Ta2Co2AlSb [I-42d], holes by HSE06 with spin–orbit coupling → absolute Seebeck coefficient S(T = 900 K) at doping level N = 1e+18 cm⁻³ 733 μV K⁻¹, absolute Seebeck coefficient S(T = 900 K) at doping level N = 1e+19 cm⁻³ 561 μV K⁻¹, absolute Seebeck coefficient S(T = 900 K) at doping level N = 1e+20 cm⁻³ 366 μV K⁻¹, absolute Seebeck coefficient S(T = 900 K) at doping level N = 1e+21 cm⁻³ 191 μV K⁻¹
wurtzite CdSe [P63mc], electrons by r²SCAN with spin–orbit coupling → absolute Seebeck coefficient S(T = 900 K) at doping level N = 1e+18 cm⁻³ -355 μV K⁻¹, absolute Seebeck coefficient S(T = 900 K) at doping level N = 1e+19 cm⁻³ -174 μV K⁻¹
β-quartz-type aluminium orthophosphate, electrons in the conduction band by HSE06 with spin–orbit coupling → absolute Seebeck coefficient S(T = 900 K) at doping level N = 1e+18 cm⁻³ -558 μV K⁻¹, absolute Seebeck coefficient S(T = 900 K) at doping level N = 1e+19 cm⁻³ -362 μV K⁻¹, absolute Seebeck coefficient S(T = 900 K) at doping level N = 1e+20 cm⁻³ -178 μV K⁻¹
lanthanum fluoroselenide (LaSeF) [No. 187], electrons in the conduction band by r²SCAN with spin–orbit coupling → absolute Seebeck coefficient S(T = 900 K) at doping level N = 1e+18 cm⁻³ -526 μV K⁻¹, absolute Seebeck coefficient S(T = 900 K) at doping level N = 1e+19 cm⁻³ -330 μV K⁻¹, absolute Seebeck coefficient S(T = 900 K) at doping level N = 1e+20 cm⁻³ -152 μV K⁻¹
Mg3N2 [Ia-3], electrons by HSE06 with spin–orbit coupling → absolute Seebeck coefficient S(T = 900 K) at doping level N = 1e+18 cm⁻³ -443 μV K⁻¹, absolute Seebeck coefficient S(T = 900 K) at doping level N = 1e+19 cm⁻³ -250 μV K⁻¹, absolute Seebeck coefficient S(T = 900 K) at doping level N = 1e+20 cm⁻³ -94 μV K⁻¹
Ag2MgGaF7 [Imma], electrons by HSE06 with spin–orbit coupling → absolute Seebeck coefficient S(T = 900 K) at doping level N = 1e+18 cm⁻³ -558 μV K⁻¹, absolute Seebeck coefficient S(T = 900 K) at doping level N = 1e+19 cm⁻³ -361 μV K⁻¹, absolute Seebeck coefficient S(T = 900 K) at doping level N = 1e+20 cm⁻³ -176 μV K⁻¹
HfO2 [Pca21], holes by HSE06 with spin–orbit coupling → absolute Seebeck coefficient S(T = 900 K) at doping level N = 1e+18 cm⁻³ 829 μV K⁻¹, absolute Seebeck coefficient S(T = 900 K) at doping level N = 1e+19 cm⁻³ 631 μV K⁻¹, absolute Seebeck coefficient S(T = 900 K) at doping level N = 1e+20 cm⁻³ 434 μV K⁻¹, absolute Seebeck coefficient S(T = 900 K) at doping level N = 1e+21 cm⁻³ 245 μV K⁻¹
MgZr2O5 [No. 63], valence-band holes by r²SCAN with spin–orbit coupling → absolute Seebeck coefficient S(T = 900 K) at doping level N = 1e+18 cm⁻³ 833 μV K⁻¹, absolute Seebeck coefficient S(T = 900 K) at doping level N = 1e+19 cm⁻³ 634 μV K⁻¹, absolute Seebeck coefficient S(T = 900 K) at doping level N = 1e+20 cm⁻³ 437 μV K⁻¹, absolute Seebeck coefficient S(T = 900 K) at doping level N = 1e+21 cm⁻³ 244 μV K⁻¹
TlPt2Se3 [No. 164], electrons in the conduction band by HSE06 with spin–orbit coupling → absolute Seebeck coefficient S(T = 900 K) at doping level N = 1e+18 cm⁻³ -413 μV K⁻¹, absolute Seebeck coefficient S(T = 900 K) at doping level N = 1e+19 cm⁻³ -503 μV K⁻¹, absolute Seebeck coefficient S(T = 900 K) at doping level N = 1e+20 cm⁻³ -312 μV K⁻¹, absolute Seebeck coefficient S(T = 900 K) at doping level N = 1e+21 cm⁻³ -128 μV K⁻¹
LuBi2O4I [No. 123], valence-band holes by HSE06 with spin–orbit coupling → absolute Seebeck coefficient S(T = 900 K) at doping level N = 1e+18 cm⁻³ 716 μV K⁻¹, absolute Seebeck coefficient S(T = 900 K) at doping level N = 1e+19 cm⁻³ 517 μV K⁻¹, absolute Seebeck coefficient S(T = 900 K) at doping level N = 1e+20 cm⁻³ 320 μV K⁻¹, absolute Seebeck coefficient S(T = 900 K) at doping level N = 1e+21 cm⁻³ 136 μV K⁻¹
Ag3P11 [No. 8], electrons in the conduction band by HSE06 with spin–orbit coupling → absolute Seebeck coefficient S(T = 900 K) at doping level N = 1e+18 cm⁻³ -697 μV K⁻¹, absolute Seebeck coefficient S(T = 900 K) at doping level N = 1e+19 cm⁻³ -499 μV K⁻¹, absolute Seebeck coefficient S(T = 900 K) at doping level N = 1e+20 cm⁻³ -303 μV K⁻¹, absolute Seebeck coefficient S(T = 900 K) at doping level N = 1e+21 cm⁻³ -120 μV K⁻¹
antiperovskite Sc3AlC [Pm-3m], electrons by HSE06 with spin–orbit coupling → absolute Seebeck coefficient S(T = 900 K) at doping level N = 1e+18 cm⁻³ -26 μV K⁻¹, absolute Seebeck coefficient S(T = 900 K) at doping level N = 1e+19 cm⁻³ -28 μV K⁻¹, absolute Seebeck coefficient S(T = 900 K) at doping level N = 1e+20 cm⁻³ -37 μV K⁻¹, absolute Seebeck coefficient S(T = 900 K) at doping level N = 1e+21 cm⁻³ -65 μV K⁻¹
Al2SbP [No. 115], valence-band holes by r²SCAN with spin–orbit coupling (remark: The undoped crystal's own electrons and holes change the coefficient by 10 μV/K or more up to 10¹⁸ per cm³ at 900 K, and the second set's often at heavier doping and lower temperature too. Those values hang on the gap, and on giving electrons and holes the same relaxation time. r2SCAN usually makes a gap too narrow. HSE06 gives these bands a gap of 1.05 eV) → absolute Seebeck coefficient S(T = 900 K) at doping level N = 1e+18 cm⁻³ 477 μV K⁻¹, absolute Seebeck coefficient S(T = 900 K) at doping level N = 1e+19 cm⁻³ 439 μV K⁻¹, absolute Seebeck coefficient S(T = 900 K) at doping level N = 1e+20 cm⁻³ 267 μV K⁻¹, absolute Seebeck coefficient S(T = 900 K) at doping level N = 1e+21 cm⁻³ 139 μV K⁻¹
Sr2PdZrO6 [No. 14], electrons in the conduction band by r²SCAN with spin–orbit coupling → absolute Seebeck coefficient S(T = 900 K) at doping level N = 1e+18 cm⁻³ -730 μV K⁻¹, absolute Seebeck coefficient S(T = 900 K) at doping level N = 1e+19 cm⁻³ -532 μV K⁻¹, absolute Seebeck coefficient S(T = 900 K) at doping level N = 1e+20 cm⁻³ -334 μV K⁻¹, absolute Seebeck coefficient S(T = 900 K) at doping level N = 1e+21 cm⁻³ -140 μV K⁻¹
CdPtF6 [No. 148], electrons in the conduction band by HSE06 with spin–orbit coupling → absolute Seebeck coefficient S(T = 900 K) at doping level N = 1e+18 cm⁻³ -809 μV K⁻¹, absolute Seebeck coefficient S(T = 900 K) at doping level N = 1e+19 cm⁻³ -610 μV K⁻¹, absolute Seebeck coefficient S(T = 900 K) at doping level N = 1e+20 cm⁻³ -412 μV K⁻¹, absolute Seebeck coefficient S(T = 900 K) at doping level N = 1e+21 cm⁻³ -215 μV K⁻¹
zinc tungsten oxide (ZnWO4) [No. 15], electrons in the conduction band by r²SCAN with spin–orbit coupling → absolute Seebeck coefficient S(T = 900 K) at doping level N = 1e+18 cm⁻³ -800 μV K⁻¹, absolute Seebeck coefficient S(T = 900 K) at doping level N = 1e+19 cm⁻³ -601 μV K⁻¹, absolute Seebeck coefficient S(T = 900 K) at doping level N = 1e+20 cm⁻³ -403 μV K⁻¹, absolute Seebeck coefficient S(T = 900 K) at doping level N = 1e+21 cm⁻³ -206 μV K⁻¹
Ca2P2Se6 [No. 14], electrons in the conduction band by HSE06 with spin–orbit coupling → absolute Seebeck coefficient S(T = 900 K) at doping level N = 1e+18 cm⁻³ -751 μV K⁻¹, absolute Seebeck coefficient S(T = 900 K) at doping level N = 1e+19 cm⁻³ -553 μV K⁻¹, absolute Seebeck coefficient S(T = 900 K) at doping level N = 1e+20 cm⁻³ -355 μV K⁻¹, absolute Seebeck coefficient S(T = 900 K) at doping level N = 1e+21 cm⁻³ -160 μV K⁻¹
Zn2Al2S5 [P21], electrons by HSE06 with spin–orbit coupling → absolute Seebeck coefficient S(T = 900 K) at doping level N = 1e+18 cm⁻³ -531 μV K⁻¹, absolute Seebeck coefficient S(T = 900 K) at doping level N = 1e+19 cm⁻³ -339 μV K⁻¹, absolute Seebeck coefficient S(T = 900 K) at doping level N = 1e+20 cm⁻³ -195 μV K⁻¹, absolute Seebeck coefficient S(T = 900 K) at doping level N = 1e+21 cm⁻³ -105 μV K⁻¹
IrSb3 [Im-3], holes by HSE06 with spin–orbit coupling → absolute Seebeck coefficient S(T = 900 K) at doping level N = 1e+18 cm⁻³ 341 μV K⁻¹, absolute Seebeck coefficient S(T = 900 K) at doping level N = 1e+19 cm⁻³ 184 μV K⁻¹, absolute Seebeck coefficient S(T = 900 K) at doping level N = 1e+20 cm⁻³ 80 μV K⁻¹
Y3ScO6 [No. 148], valence-band holes by HSE06 with spin–orbit coupling (remark: The holes are so heavy that they may hop rather than move in bands, which the calculation assumes) → absolute Seebeck coefficient S(T = 900 K) at doping level N = 1e+18 cm⁻³ 876 μV K⁻¹, absolute Seebeck coefficient S(T = 900 K) at doping level N = 1e+19 cm⁻³ 678 μV K⁻¹, absolute Seebeck coefficient S(T = 900 K) at doping level N = 1e+20 cm⁻³ 480 μV K⁻¹, absolute Seebeck coefficient S(T = 900 K) at doping level N = 1e+21 cm⁻³ 282 μV K⁻¹
Cs5Nb2S4Cl9 [Immm], electrons by HSE06 with spin–orbit coupling (remark: The electrons are so heavy that they may hop rather than move in bands, which the calculation assumes) → absolute Seebeck coefficient S(T = 900 K) at doping level N = 1e+18 cm⁻³ -736 μV K⁻¹, absolute Seebeck coefficient S(T = 900 K) at doping level N = 1e+19 cm⁻³ -538 μV K⁻¹, absolute Seebeck coefficient S(T = 900 K) at doping level N = 1e+20 cm⁻³ -338 μV K⁻¹, absolute Seebeck coefficient S(T = 900 K) at doping level N = 1e+21 cm⁻³ -125 μV K⁻¹
Ca2InSbO6 [No. 14], electrons in the conduction band by r²SCAN with spin–orbit coupling → absolute Seebeck coefficient S(T = 900 K) at doping level N = 1e+18 cm⁻³ -526 μV K⁻¹, absolute Seebeck coefficient S(T = 900 K) at doping level N = 1e+19 cm⁻³ -330 μV K⁻¹, absolute Seebeck coefficient S(T = 900 K) at doping level N = 1e+20 cm⁻³ -150 μV K⁻¹
Tl2PbZrSe4 [C2/c], holes by HSE06 with spin–orbit coupling → absolute Seebeck coefficient S(T = 900 K) at doping level N = 1e+18 cm⁻³ 469 μV K⁻¹, absolute Seebeck coefficient S(T = 900 K) at doping level N = 1e+19 cm⁻³ 300 μV K⁻¹, absolute Seebeck coefficient S(T = 900 K) at doping level N = 1e+20 cm⁻³ 137 μV K⁻¹
BiOSe [No. 139], valence-band holes by HSE06 with spin–orbit coupling → absolute Seebeck coefficient S(T = 900 K) at doping level N = 1e+18 cm⁻³ 26 μV K⁻¹, absolute Seebeck coefficient S(T = 900 K) at doping level N = 1e+19 cm⁻³ 537 μV K⁻¹, absolute Seebeck coefficient S(T = 900 K) at doping level N = 1e+20 cm⁻³ 378 μV K⁻¹, absolute Seebeck coefficient S(T = 900 K) at doping level N = 1e+21 cm⁻³ 180 μV K⁻¹